Simulation summary

DFT-PBEsol run on InGaNAs (R3m) finished: mean density of states in a window of roughly ±0.4 eV centred on E_F = 0.319 states/eV per atom
DFT-PBE run on Ti2TaVSi4 (Pmm2), Pb substituting for V, 1 in 4 finished: mean density of states in a window of roughly ±0.4 eV centred on E_F = 0.608 states/eV per atom
DFT (LDA) run on W2NbS4Se2 (Cm), Cl substituting for S (site 3 of 4), 8.33% Cl finished: mean density of states in a window of roughly ±0.4 eV centred on E_F = 0.228 states/eV per atom
DFT-PBEsol run on LiYAgP2 (P2/m), neutral nitrogen in an interstitial position (N_i), 30-atom cell finished: mean density of states in a window of roughly ±0.4 eV centred on E_F = 0.335 states/eV per atom
rev-vdW-DF2 run on Si4C3Ge (Pmm2) finished: mean density of states in a window of roughly ±0.4 eV centred on E_F = 0.106 states/eV per atom
DFT (r2SCAN) run on CoAu3Cu2Sn6 (P-3m1) finished: mean density of states in a window of roughly ±0.4 eV centred on E_F = 0.406 states/eV per atom
PW91 run on Zr6CuBi2 (P-62m), Hf substituting for Zr (11-fold site), 16.7% Hf finished: mean density of states in a window of roughly ±0.4 eV centred on E_F = 0.801 states/eV per atom
DFT (LDA) run on Si2CGe (P3m1), neutral silicon on the germanium site (SiGe) (site 1 of 2), 32-atom cell finished: mean density of states in a window of roughly ±0.4 eV centred on E_F = 0.176 states/eV per atom